With r2SCAN+rVV10, we obtain for Pm2TbIn3Se6 (space group C2/m) (remark: 4f levels left out) a calculated E_gap of 0.72 eV.

Calculations on Sr2CoMoO6 (space group P-1) with GW (G0W0@r2SCAN) yield a calculated E_gap of 1.22 eV.

With HSE06, we obtain for Rb3MnO3 (space group P21/c) a calculated E_gap of 3.00 eV.

Calculations on HoB12H12 (space group C2/c) with HSE06 (remark: 4f levels left out) yield a calculated E_gap of 1.44 eV.